Computed values

| compound | symmetry | system | method | remark | result |
|---|---|---|---|---|---|
| bixbyite In2O3 | Ia-3 | Cu on In's site, on the In site with 6 O neighbours at a mean 2.19 Å, net spin 2 μB at charge 0 and 1 μB at charge -1, in a metastable form at charge 0 | DD-r2SCAN | such barriers missed their lab check, and real ones can be far lower | electron capture barrier from Marcus theory (initial charge state 0) 0.12 eV |
| monoclinic ZrO2 | P21/c | vacancy of Zr, net spin 1 μB at charge -1 and 0 μB at charge -2, in a metastable form at charge -1 | DFT (r2SCAN) | one charge is never the lowest (negative U); from an extrapolated curve; such barriers missed their lab check, and real ones can be far lower | electron capture barrier from Marcus theory (initial charge state -1) 0.48 eV |